Cr3N4 in P-6m2, (10-13) surface; r²SCAN; surface formation energy 1.89 J m-2
ordered Ta₁.₅Nb₀.₅Si in Fmm2, (130)-oriented surface; r²SCAN; surface formation energy 2.71 J m-2
GaRuO4 in P21/c, (10-1) surface; r2SCAN+rVV10; surface formation energy 1.50 J m-2
WTeO₆ in R-3, (01-12)-oriented surface; r²SCAN; surface formation energy 1.04 J m-2
Mn8Co13Sb8 in F-43m, (111) surface; r²SCAN; surface formation energy 1.64 J m-2
YSb₃Te₆ in P2₁/m, (001)-oriented surface; r2SCAN+rVV10; surface formation energy 0.29 J m-2
CuSiAsS in Pmn2₁, (010)-oriented surface; r²SCAN; surface formation energy 0.39 J m-2
BiCu₂SbSe₂S₂ in Pmn2₁, (001)-oriented surface; r2SCAN+D4; surface formation energy 0.29 J m-2
TlBaBiTeO6 in P4/nmm, (101) surface; r2SCAN+rVV10; surface formation energy 0.75 J m-2
ordered LiBa₀.₅Sr₀.₅Sb in Pmc2₁, (102)-oriented surface; r²SCAN; surface formation energy 0.57 J m-2
Th₇ZrN₈H₈ in F-43m, (110)-oriented surface; r²SCAN; surface formation energy 1.14 J m-2
OsPd₁₁Au₄Sn₁₆ in P-3m1, (10-11)-oriented surface; r²SCAN; surface formation energy 0.96 J m-2
Ra3SiO in Pnma, (100) surface; r2SCAN+rVV10; surface formation energy 0.52 J m-2
ordered LiBaAs₀.₅P₀.₅ in Pmmn, (010)-oriented surface; r²SCAN; surface formation energy 0.67 J m-2
Zr₄SnC₃ in P6₃/mmc, (10-12)-oriented surface; r²SCAN; surface formation energy 2.09 J m-2
CsScTe2 in R-3m, (10-17) surface; r²SCAN; surface formation energy 0.27 J m-2
TaNi6Te2 in I4mm, (001) surface, no spin; r²SCAN; surface formation energy 0.36 J m-2
Na₇Mg₈CdOF₂₃ in P1, (101)-oriented surface; r2SCAN+rVV10; surface formation energy 0.84 J m-2
ScNi₄As₂ in R-3m, (01-18)-oriented surface, spin-paired calculation; r²SCAN; surface formation energy 1.41 J m-2
Li₂Pd₂Cu in I4/mmm, (001)-oriented surface; r²SCAN; surface formation energy 0.38 J m-2
Sr₃W₂O₉ in C2/c, (10-2)-oriented surface; r²SCAN; surface formation energy 0.65 J m-2
CaGe in P2₁/c, (100)-oriented surface; r²SCAN; surface formation energy 0.55 J m-2
Li₄YbMg₄ in I4/mmm, (210)-oriented surface; r²SCAN; surface formation energy 0.68 J m-2
Heusler Cu₂HfAl, (100)-oriented surface; r²SCAN; surface formation energy 2.10 J m-2